compound & theory & remark & result \\
\hline
amorphous C61Si39 at 2.719 g/cm³ & r2SCAN+rVV10 & a learned potential made the glass & Young's modulus 273.044 GPa; mean bond length 1.848 Å; formation energy 0.372 eV/atom; pressure -6.381 GPa \\
a-Si:H (42 at.% H, 1.818 g/cm3) & r2SCAN+rVV10 & a learned potential made the glass & Young's modulus 50.577 GPa; mean coordination 3.990; mean bond length 2.344 Å; formation energy 0.172 eV/atom; pressure 1.041 GPa \\